Calculated properties

the reaction CH3I* → CH3* + I* on Si-terminated Mo5Si3(110)
functional: rev-vdW-DF2
C-I distance in the transition state (breaking bond): 2.95 Å
magnitude of the transition state's imaginary frequency (rigid slab): 283 cm-1
net Bader charge on the adsorbate in the transition state: -0.27 e
zero-point correction to the forward barrier: -0.08 eV